hydroxylated α-cristobalite SiO2(101) (single silanols, 4.9 OH/nm²), band of the O-H stretch of OH bonded to Hf and Si (one mode per cell) at the reacting site after the step Hf-O-H* + Hf(NMe2)4 → Hf-O-Hf(NMe2)3* + HNMe2 (earlier: HfCl4 binds at O-H and loses Cl as HCl, then H2O replaces the grafted group's Cl with OH, releasing HCl (three times)), cell area 1.6 nm²
functional: rev-vdW-DF2
remark: not checked against measurements; the product may have lower forms
infrared intensity (per cell, field normal to the surface): 13 km/mol